Simulation summary

a single water molecule incorporated molecularly or as two hydroxyl groups in amorphous indium gallium zinc oxide (In:Ga:Zn = 4:2:3) (at a site beside a void where it rests at charge 0 as two hydroxyls, with O bonded to In at 2.19 Å, In at 2.19 Å, Ga at 2.29 Å, and O bonded to In at 2.13 Å, In at 2.16 Å, Fermi level at the conduction band minimum, against water vapour) was studied in HSE06 (relaxed in HSE06) (remark: a learned potential made the glass; not checked against measurements, and a related check on crystals missed; without dispersion; one site in one model), where its defect formation energy E^f[X^q] for q = 0 equals -0.46 eV.
Within HISS, interstitial H near the interface of SiO2 on Si0.75Ge0.25(001) strained to Si (1.0 Å into the Si0.75Ge0.25 from interface 2, bonded to 1 O at charge +1, bonded to 1 Si at charge -1, Fermi level at the VBM of Si0.75Ge0.25, against H2 molecules) (remark: one site in one model; probably a metastable form; not checked against measurements) is found to have an E^f (q = 0) of 1.60 eV.
Within HSE06, Cl on O's site in amorphous In-Ga-Zn oxide (In:Ga:Zn = 1:1:2) (at an O site originally bonded to Zn at 1.94 Å, Zn at 2.00 Å, In at 2.12 Å, Ga at 2.14 Å, Fermi level at the conduction band minimum, against ½Cl2 and ½O2) (remark: a learned potential made the glass; not checked against measurements; one site in one model) is found to have a defect formation energy E^f[X^q] for q = +1 of 2.07 eV.
Within DD-PBE0, the N_O defect in a-Ga-Zn-O (Ga/Zn = 1/5) (replacing O that was bonded to Zn at 1.90, 1.95, 1.99 and 2.06 Å, Fermi energy at the conduction band edge, with respect to ½N₂ and ½O₂) (remark: a learned potential made the glass; not checked against measurements, and a related check on crystals missed; a single hole may be bound too weakly; one site in one model) is found to have a defect formation energy E^f[X^q] for q = 0 of 4.61 eV.
Within r2SCAN, O_i in a-In-Ga-O (In:Ga = 1:5) (peroxide configuration when the defect charge is 0, one O coordinated to Ga at 1.99 and 2.07 Å, the other to Ga at 1.88 and 2.34 Å, Fermi energy at the conduction band edge, relative to ½O₂) (remark: a learned potential made the glass; not checked against measurements, and a related check on crystals missed; one site in one model) is found to have a defect formation energy E^f[X^q] for q = 0 of 0.93 eV and a defect formation energy E^f[X^q] for q = -2 of -2.57 eV.
adsorbed AlClI on Al/Sc-terminated Al₃Sc(111) was studied in rev-vdW-DF2 (remark: this method missed its lab check), where its formation energy relative to Al(s), HCl(g), HI(g) and H₂(g) equals -3.32 eV.
amorphous indium gallium zinc oxide (In:Ga:Zn = 3:2:1 in atomic ratio) with interstitial fluorine (site of a twofold-coordinated fluoride anion at charge -1, F–Ga and F–In distances of 2.04 and 2.21 Å respectively, Fermi energy at the conduction band edge, with respect to ½F₂) was studied in HISS (remark: a learned potential made the glass; not checked against measurements; one site in one model), where its defect formation energy E^f[X^q] for q = -1 equals -3.62 eV.
Cl_O in amorphous In-Ga-Zn-O (In:Ga:Zn = 3:1:1) (at an O site with original In–O bond lengths of 2.06, 2.06 and 2.17 Å, E_F at the CBM, referenced to ½Cl₂ and ½O₂) was studied in HSE06 (remark: a learned potential made the glass; not checked against measurements; one site in one model), where its defect formation energy E^f[X^q] for q = +1 equals 0.92 eV.
one added water molecule (whole or as two hydroxyls) in amorphous In-Zn oxide (In:Zn = 5:1) (at a site beside a void where it rests at charge 0 as two hydroxyls, with O bonded to Zn at 2.00 Å, In at 2.27 Å, In at 2.28 Å, and O bonded to Zn at 2.10 Å, In at 2.20 Å, In at 2.22 Å, Fermi level at the conduction band minimum, against water vapour) was studied in HSE06 (relaxed in HSE06) (remark: a learned potential made the glass; not checked against measurements, and a related check on crystals missed; without dispersion; one site in one model), where its defect formation energy E^f[X^q] for q = 0 equals -1.37 eV.
the N_O defect in a-In-Ga-O (In/Ga = 2/1) (threefold O site in the pristine host with Ga at 1.83 Å and In at 2.11 and 2.19 Å, E_F = E_C, ½N₂ and ½O₂ as references) was studied in DD-PBE0 (remark: a learned potential made the glass; not checked against measurements, and a related check on crystals missed; a single hole may be bound too weakly; one site in one model), where its defect formation energy E^f[X^q] for q = 0 equals 4.63 eV.
Within HISS, Cl_i in a-In-Zn-O (In:Zn = 1:2) (at a site where it rests at charge -1 as a chloride ion, with Cl bonded to Zn at 2.26 Å, Zn at 2.63 Å, Zn at 2.83 Å, In at 2.87 Å, Fermi level at the conduction band minimum, against ½Cl2) (remark: a learned potential made the glass; not checked against measurements; one site in one model) is found to have a defect formation energy E^f[X^q] for q = -1 of -1.04 eV.
CCHCHCHCO adsorbed on O-precovered Rh(111) with 7.9 O atoms per nm² (in-plane cell area 1.01 nm²) was studied in rev-vdW-DF2 (remark: this method missed its lab check on clean surfaces; the layer rearranges into a higher form than its reference, and a lower one may exist; the search may have missed a lower arrangement of the layer), where its formation energy (gas-phase references: CH₄, H₂O, H₂) equals 6.96 eV and its E_ads − E_ads(clean surface), positive if weaker equals 1.95 eV.
F on O's site in amorphous InGaZnO4 of low density (4.75 g/cm³) (at an O site originally bonded to Ga at 1.82 Å, In at 2.15 Å, In at 2.16 Å, Fermi level at the conduction band minimum, against ½F2 and ½O2) was studied in HSE06 (remark: a learned potential made the glass; not checked against measurements; one site in one model), where its defect formation energy E^f[X^q] for q = +1 equals -0.47 eV.
the Mo₂N(001) slab (β phase, Mo/N termination) with Mo(HBr)(NH₂) adsorbed was studied in optB88-vdW//rev-vdW-DF2 (remark: the same calculation in rev-vdW-DF2 missed its lab check), where its formation energy relative to Mo(s), HBr(g), NH₃(g) and H₂(g) equals -0.33 eV.
Within RPBE//rev-vdW-DF2, SiICH₃ on the Si-terminated (110) surface of Mo₅Si₃ (remark: the same calculation in rev-vdW-DF2 missed its lab check) is found to have a ΔE_f [CH₄(g)/SiH₄(g)/HI(g)/H₂(g) reference] of -0.78 eV.
Within HSE06, substitutional C at the Si site near the interface between SiO₂ and the polar faces of 4H-SiC (3.8 Å into the 4H-SiC from interface 2, the C face, (000-1), of 4H-SiC against SiO2, at a site bonded to 4 C, Fermi level at the VBM of 4H-SiC, against graphite and Si) (remark: one site in one model; not checked against measurements) is found to have an E^f (q = 0) of 3.92 eV.